At the ωB97M-V//ωB97X-D3(BJ) level, gaseous NFBr2 (name: dibromofluoroamine) shows a N 2p contribution to the orbital occupied by the extra electron in the strongly stretched anion of 74 %, a Br 4p contribution to the orbital occupied by the extra electron in the strongly stretched anion of 14 %, a F 2p contribution to the orbital occupied by the extra electron in the strongly stretched anion of 10 % and a root-mean-square radius of the extra electron's orbital in the much stretched anion of 1.3 Å.

At the RPBE level, a single Cu adatom on the Co(0001) surface whose outermost layer is one-quarter Bi (remark: not checked against measurements; the adatom is metastable, as it's lower once it enters or rearranges the surface; the added element's arrangement is assumed) shows a hopping diffusion barrier E_hop along the lowest-barrier direction of 0.417 eV and an energy barrier for the exchange mechanism with a surface atom of 0.669 eV.

At the r2SCAN+rVV10 level, a β-Ga2O3 film (C2/m phase, (-201) orientation, free-standing, 6 cation layers) (indexed on a 12.2 × 3.0 × 5.8 Å cell, 2×1 cell, with 1 H2O taken up on each face per 45 Å² cell) (remark: not checked against measurements; sensitive to the arrangement of H) shows an absolute vacuum-level difference between the two surfaces of 0.01 eV and an ionisation energy change ΔIE from the bare film (bulk band-edge reference, two-face average) of -0.53 eV.

According to transition-state theory on r2SCAN+rVV10 (no better than guessing on published processes), the initial uptake of MoO2Cl2 after the inhibitor ethanol (100 Pa; a layer with a one-molecule gap in each cell wherever it stays) on clean Mo(110) surface versus an a-TiO2 surface with 4.1 OH groups per nm² (precursor at 10 Pa) (remark: this method missed its lab check on sticking probabilities; first steps on ideal surfaces, not a film's selectivity; one patch of a glass that a learned potential made; the limits are for a further step that takes 1 s or no time; this approach missed its lab check on selectivity; uptake on Mo(110) is rough) has a log10 uptake-rate ratio, Mo(110) over TiO2, at 250 °C (lower bound) of 0.0 and an upper estimate of log10 of the uptake rate on Mo(110) relative to TiO2 at 250 °C of 4.0.

According to rev-vdW-DF2, the surface reaction Al(CH3)Cl_ads → AlCl_ads + CH3_ads over Ru(0001) (remark: this method puts whole depositions too far uphill) has a reaction energy with each species adsorbed separately of -0.34 eV.

At the HSE06 on r2SCAN geometries level, a Zn atom (bonded to 5 O; to 4 O without the defect; 2.40 Å from the defect) at interstitial H (charge -1; as a hydroxyl; nearest metals Zn at 2.4 Å, Zn at 2.4 Å, Ga at 3.1 Å, In at 3.4 Å and Ga at 3.4 Å) in amorphous mixed oxide of indium, gallium and zinc in the atomic proportions 1:1:4 (remark: such values missed their lab check; a learned potential made the glass; metals trap two of the electrons, and in HSE06 such forms are almost never as stable as charge +1) shows a ⁶⁷Zn C_Q of 16.3 MHz.

According to ωB97M-V//PBE0-D3(BJ) in PySCF, the gas-phase reaction VBr → V + Br (remark: a ground state's spin is unsure) has a bond-breaking enthalpy at 298 K of 363.1 kJ/mol.

According to PBE0-D3(BJ)//ωB97X-D3(BJ), the gas-phase dissociative electron attachment e⁻ + MeC≡CMe → CH3CC + CH3⁻ (parent molecule: 2-butyne) (remark: not checked against measurements) has a 0 K thermochemical threshold energy of 5.51 eV.

At the DFT-r2SCAN level, an O atom (bonded to 1 In, 1 Ga and 1 Zn; to 1 In, 1 Ga and 2 Zn without the defect; 2.40 Å from the defect) at an O vacancy holding two H (charge 0; as two H on metals; the missing O was bonded to 1 In, 1 Ga and 1 Zn; nearest metals Ga at 1.9 Å, Zn at 2.3 Å, In at 2.5 Å, Ga at 2.8 Å and Ga at 3.1 Å) in amorphous InGaZnO4 (remark: not checked against measurements; a learned potential made the glass; includes a lasting rearrangement of the glass; with the core hole its sign may differ) shows an initial-state oxygen 1s core-electron binding energy minus its mean value in the film without defects of 0.31 eV and an O 1s BE shift (initial state only, same atom, defective minus pristine) of -0.44 eV.

At the LDA on r2SCAN+rVV10 geometries level, a substitutional Ta atom occupying the Li site at the (11-20) wall between 180° domains in R3c LiTaO3 (the Y wall, charge +4, defect at (0.25, 0.25, 0.25) of the non-polar parent's rhombohedral cell, one defect per 81 Å² of wall) (remark: not checked against measurements; the periodic cell distorts the wall's potential step; uncorrected for its images' field, which can attract the wall) shows a migration barrier for the domain-wall step through the defect, easier direction of 1.065 eV, a barrier to the wall stepping through the defect in the less favorable direction of 1.091 eV, an overall energy barrier for the domain wall to pass the defect, easier direction of 1.103 eV and an overall migration barrier of the domain wall past the defect in the harder direction of 1.137 eV.

At the optB88-vdW//rev-vdW-DF2 level, the reaction Ti(CH3CH(CH3)O)4* → Ti(CH3CH(CH3)O)3(CH3C(CH3)O)* + H* on Si-terminated C49-TiSi2(021) (axes a < c < b) (remark: this method puts whole depositions too far uphill) shows a reaction energy with each species adsorbed separately of -0.36 eV.

At the DFT-r2SCAN level, a Ta atom (bonded to 6 N at 2.12 to 2.41 Å; 2.0 Å into the electrode from the electrode's outer plane) in a stack of TaN(001)/amorphous HfO2/TaN(001) (remark: one small model of the interface) shows a net atomic charge of Ta from Bader analysis of the ground state of 1.71 e.

According to optB88-vdW//rev-vdW-DF2, the elementary step SiHN(C(CH3)(NCH3))(CH3)* → SiN(C(CH3)(NCH3))(CH3)* + H* on the (111) surface of nickel (remark: not checked against measurements) has a reaction energy with each species adsorbed separately of -0.28 eV.

According to r2SCAN+rVV10, the reaction Si-H* + SiMe3(NMe2) → Si-SiMe3* + HNMe2 (SiMe3(NMe2) = (dimethylamino)trimethylsilane) on 2×1 reconstruction of Si(100) with one OH and one H coadsorbed on each dimer and OH at the same end of every dimer in a row (1.18 nm² cell) has a dTS(H–N) of the bond formed in the reaction of 1.02 Å, a Si-Si separation at the saddle point (bond formed in the reaction) of 2.57 Å, a Si–H separation at the saddle point for the bond that breaks of 2.69 Å and a lower bound on the imaginary frequency of the transition state of 54 cm^-1.

According to HSE06 ΔSCF on r2SCAN+rVV10 geometries, a surface O atom (bonded to Si, and to Hf of the adsorbate; 0.1 Å above the adsorbate-free surface's top heavy atom) beside reacted HfCp2Me2 (split into C11H13Hf (on O) and CH3 (on Si)) on dehydrated amorphous SiO2 surface exposing strained silicon atoms and bearing 1.4 free OH groups per square nanometer (coverage 0.69 per nm²) (remark: its lab check passed, but had no case like this; one small patch, and a learned potential made the glass; the surface is metastable, as it has a lower form; other products may be lower) has a binding energy Eb of the oxygen 1s level with respect to the vacuum level of the surface without adsorbates (calibrated to one measured line) of 536.32 eV and an oxygen 1s core-electron binding energy shift (ΔCEBE) from the same level in the substrate of -1.84 eV.

According to DFT-r2SCAN, Si substituting for Mo at the coincidence interface of tetragonal MoSi2(110) with N-terminated wurtzite AlN(000-1) (one antisite atom per 0.71 nm², matched at 4:9 surface cells, rotated by 0.1°, AlN strained by -2.8% and -3.1%) (remark: this method missed its lab check; an idealized interface, with no sites tried inside the AlN; the conductor would break within itself first; the fracture surfaces are metastable) has a Rice–Wang strengthening energy per antisite atom on the MoSi2 fracture surface (positive if strengthening, negative if embrittling) of -1.97 eV and a work-of-separation change per unit area with the antisite atom on the MoSi2 fracture surface of -0.45 J/m2.

At the r2SCAN+rVV10 level, the 180° DW on (31-40) in wurtzite-type CuBr (an IDB* with a kink every 3½ cells, whose step moves those kinks, at +3% biaxial strain across the polar axis) (remark: not checked against measurements) shows a domain wall energy of 18.4 mJ/m², a Peierls energy barrier for one-step translation of the whole domain wall of 20.4 mJ/m², an activationless field for motion of the whole domain wall at 0 K of 19 MV/cm and a polarization difference across the domain wall of 53.6 μC/cm².

According to binary-encounter-Bethe (BEB) theory on Hartree-Fock orbitals with an ωB97M-V threshold, gaseous RuCp(SiH3)(CO) (name: carbonyl(cyclopentadienyl)(silyl)ruthenium) (remark: not checked against measurements; Hartree-Fock's electronic state may differ from DFT's) has a total ionisation cross section σ_ion for 8 eV electrons of 0.0244 Å², a total ionisation cross section σ_ion for 10 eV electrons of 0.579 Å², a total ionisation cross section σ_ion for 12 eV electrons of 1.71 Å², a total ionisation cross section σ_ion for 15 eV electrons of 3.94 Å², a total ionisation cross section σ_ion for 20 eV electrons of 8.48 Å² and a total ionisation cross section σ_ion for 30 eV electrons of 15.5 Å².

At the DFT-PBEsol level, LuAlSi (Cmcm, No. 63) (r2SCAN structure, axes a < c < b) shows an areal ballistic conductance for transport normal to the (111) plane of 0.458 ×10¹⁵ S/m².

According to rev-vdW-DF2, Mo((CH3)3CN)2(N(CH3)2) adsorbed on Mo(111) has a minimum Mo(ads)-Mo(surf) bond distance of 2.60 Å, a shortest N–Mo bond length between adsorbate and surface of 2.00 Å, a largest C-C bond length inside the adsorbate of 1.54 Å, a r_max(Mo–N), adsorbate-internal bonds of 2.17 Å and a r_max(C–N), adsorbate-internal bonds of 1.50 Å.

At the ωB97M-V//ωB97X-D3(BJ) level, the gas-phase ion-pair formation e⁻ + BCl2(NMe3) → BCl2⁻ + NMe3⁺ + e⁻ (remark: not checked against measurements) shows a 0 K thermochemical threshold energy of 7.72 eV.

According to PBE0-D3(BJ), the gas-phase reaction Sn(NMe2)4 + H2S → Sn(NMe2)3(SH) + HNMe2 (remark: not checked against measurements; the reactants first form a complex; the barrier from the reactants' complex may be much higher) has a HTS − ΣH(separated reactants) at 298 K, one step of -19.6 kJ/mol and a S(TS) − ΣS(separated reactants) at 298 K and 1 bar, one step of -132 J/(mol K).

According to transition-state theory on r2SCAN+rVV10, the reaction Si-N + H2O → Si-OH + H-N of one molecule with one Si-N bond in amorphous Si4O5N2 (at one 1.76 Å bond picked as typical, with the attacked Si bonded to 3 O and 1 N, and the leaving N to 3 Si at angles of 111° and 119° to the bond) (remark: not checked against measurements; a learned potential made the glass; the highest of 2 saddles; no tunnelling or back reaction) has a log10 prefactor (s⁻¹, incl. ZPE term, 25 °C) of 12.8, a log10(k/s⁻¹) at 400 °C, with the molecule already next to the bond of -1.8, a log₁₀ k_eff (effective rate per bond in s⁻¹, equilibrium with 1 bar gas, 400 °C) of -6.1, a log10 prefactor (s⁻¹, incl. ZPE term, 400 °C) of 11.9, a log10(k/s⁻¹) at 900 °C, with the molecule already next to the bond of 3.8 and a log₁₀ k_eff (effective rate per bond in s⁻¹, equilibrium with 1 bar gas, 900 °C) of -1.3.

According to r2SCAN+rVV10, zinc blende Al0.67Sc0.33N with Ca on 4.17% of the cation sites and Si on 4.17% of the cation sites (stress-free, one quasi-random Al28Sc16Si2Ca2N48 cell) (remark: not checked against measurements) has an energy relative to the wurtzite phase of 100.2 meV per formula unit.

According to DFT (LDA), polar orthorhombic (Pca21) Hf0.5Zr0.5O2 with La on 12.5% of the cation sites and Nb on 12.5% of the cation sites (stress-free, one quasi-random Hf12Zr12La4Nb4O64 cell, single domain, axis 1 the long one and 3 along the polarization as counted from fluorite) (remark: not checked against measurements; linear only in small strains) has a piezoelectric constant e33 of -3.02 C/m², a piezoelectric constant e31 of -2.04 C/m², a piezoelectric constant e32 of -1.64 C/m², a piezoelectric constant e15 of -0.24 C/m² and a piezoelectric constant e24 of 0.90 C/m².

At the RPBE-D3//r2SCAN+rVV10 level, hexafluoroacetylacetone (enol) adsorbed on amorphous Si2N2O with 1.7 NH2, 3.4 OH and 3.4 NH per nm² (coverage 0.85 per nm², reacted: split into C5HO2F6 (unbound) and H (on N), 1 O-H bond opened) (remark: not checked against measurements; one small patch, and a learned potential made the glass; the surface is metastable, as it has a lower form; other products may be lower) shows an adsorption energy of the reacted state relative to the gas-phase molecule (negative if exothermic) of -0.93 eV.

At the rev-vdW-DF2 level, S-substitutional Mo in freestanding ML 2H-WS2 (remark: not checked against measurements) shows a neutral defect formation energy referenced to bcc Mo and α-S of 5.62 eV.

According to transition-state theory on rev-vdW-DF2//r2SCAN+rVV10, the reaction BuSH → SBu* + H* (by S-H scission; BuSH = butanethiol) on clean copper (100) surface (1.01 nm² cell, gas at 10 Pa) (remark: this method missed its lab check on sticking probabilities; assumes that the H is carried off) has a log10 of the site-normalized net reaction rate in s⁻¹ at 150 °C, with competing channels neglected of 4.4, a log10 of the site-normalized net reaction rate in s⁻¹ at 250 °C, with competing channels neglected of 4.4, a log10 of the site-normalized net reaction rate in s⁻¹ at 350 °C, with competing channels neglected of 4.3 and a log10 of the site-normalized net reaction rate in s⁻¹ at 450 °C, with competing channels neglected of 4.1.

According to r2SCAN+rVV10, the reaction O-H* + Hf(OMe)4 → O-Hf(OMe)3* + MeOH (first ligand exchange) on hydroxylated monoclinic-phase HfO2 (-111), OH site density 2.3 per nm² terminal plus 2.3 per nm² bridging (1.31 nm² cell) has a d(H–O) at the TS (bond formed) of 1.06 Å, a d(Hf–O) at the TS (bond formed) of 2.69 Å, a transition-state interatomic distance of the O–H bond broken in the reaction of 1.40 Å, a transition-state interatomic distance of the Hf–O bond broken in the reaction of 2.22 Å and a lower bound on the TS imaginary frequency of 39 cm^-1.

According to DFT-r2SCAN, an In atom (bonded to 5 O; to 6 O without the defect; 2.16 Å from the defect) at an O vacancy holding one H (charge -1; as H on metal; the missing O was bonded to 3 In and 1 Zn; nearest metals In at 1.9 Å, In at 2.2 Å, In at 2.2 Å, In at 2.4 Å and Zn at 2.9 Å) in amorphous mixed oxide of indium, gallium and zinc in the atomic proportions 4:2:3 (remark: such values missed their lab check, which had only other elements; a learned potential made the glass; it may ionize in a larger cell; metals trap two of the electrons, and in HSE06 such forms are almost never as stable as charge +1) has a ¹¹⁵In quadrupolar coupling constant C_Q of -344 MHz and a η (EFG) of 0.52.

According to DFT-r2SCAN, an ordered alloy with S on 1 of 8 P sites in InP (F-43m) (neutral In8P7S cell of symmetry F-43m, in shear on (111) along [11-2], other stresses relaxed) (remark: not checked against measurements; another distortion may set in much earlier; earlier instabilities weren't tested) has a τ_ideal (true shear stress, first peak) of 3.11 GPa, an engineering shear strain at peak shear stress of 43.9 % and an ideal shear strength change (τ_alloy − τ_host)/τ_host of -34.6 %.

According to LAK on r2SCAN geometries, an In atom (neighbours O at 2.13, 2.13, 2.14, 2.23, 2.24 and 2.35 Å; nearest metal Zn at 2.98 Å; 3.66 Å from the defect) at interstitial H (charge 0; as H on metal; nearest metals Zn at 1.7 Å, Zn at 1.8 Å, In at 2.8 Å, Zn at 2.9 Å and Zn at 3.3 Å) in amorphous ternary oxide containing indium and zinc in a mole ratio of 1 to 2 (remark: a learned potential made the glass; the structure isn't a minimum in HSE06; the isotropic part lacks core polarization; this form is never the stable one in HSE06) has an isotropic ¹¹⁵In HFCC of -66.1 MHz, an A_min(¹¹⁵In) (hyperfine principal value of smallest magnitude) of -65.5 MHz, a ¹¹⁵In A-tensor principal value (middle by absolute value) of -66.0 MHz and a largest-magnitude eigenvalue of the In-115 hyperfine matrix of -66.8 MHz.